diamond cubic elemental silicon (Fd-3m, No. 227), complex formed by substitutional sulfur and a silicon vacancy (S_Si–Vac_Si), charge +1, spin 1/2, about Cs symmetry, nucleus: Si with 3 Si at 2.34 Å, with the most spin by HSE06 hybrid DFT (remark: the isotropic part lacks core polarization) -> isotropic ²⁹Si hyperfine coupling a -301 MHz, axial ²⁹Si hyperfine coupling b (A∥ = a + 2b) -57.1 MHz
alpha-quartz SiO2 (P3221), F on O's site next to a vacancy of Si, charge -2, spin 1/2, about C1 symmetry, nucleus: Si with 4 O at 1.58 to 1.66 Å, 3.54 Å from the atom with the most spin by HSE06 hybrid DFT (remark: HSE06, which gave the structure, may spread the hole too far; the isotropic part lacks core polarization) -> isotropic ²⁹Si hyperfine coupling a -6.54 MHz, axial ²⁹Si hyperfine coupling b (A∥ = a + 2b) -4.18 MHz
4H-carborundum, carbon vacancy defect (Vac_C), 4H polytype, charge +1, spin 1/2, on the quasi-cubic site of C, about Cs symmetry, nucleus: Si with 4 C at 1.88 to 1.90 Å, 3.03 Å from the atom with the most spin, mean of 2 alike by r²SCAN on HSE06 geometries (remark: the isotropic part lacks core polarization) -> isotropic ²⁹Si hyperfine coupling a -16.1 MHz, axial ²⁹Si hyperfine coupling b (A∥ = a + 2b) -1.76 MHz
β-trisilicon tetranitride (P6₃/m, No. 176), complex formed by a carbon-for-silicon substitution and an oxygen-for-nitrogen substitution (C_Si–O_N), charge 0, spin 1/2, on the N site with 3 Si at a mean 1.73 Å, about Cs symmetry, nucleus: Si with 4 N at 1.73 to 1.74 Å, 4.68 Å from the atom with the most spin, mean of 2 alike by HSE06 hybrid DFT (remark: the isotropic part lacks core polarization) -> isotropic ²⁹Si hyperfine coupling a -4.21 MHz, axial ²⁹Si hyperfine coupling b (A∥ = a + 2b) 0.12 MHz
sinoite (disilicon dinitride oxide), tin-for-silicon substitution (Sn_Si), charge -1, spin 1/2, about C1 symmetry, nucleus: Si with 1 O at 1.62 Å and 3 N at 1.72 to 1.75 Å, 3.02 Å from the atom with the most spin by HSE06 hybrid DFT (remark: this charge is never the stable one; the isotropic part lacks core polarization) -> isotropic ²⁹Si hyperfine coupling a 12.0 MHz, axial ²⁹Si hyperfine coupling b (A∥ = a + 2b) -0.81 MHz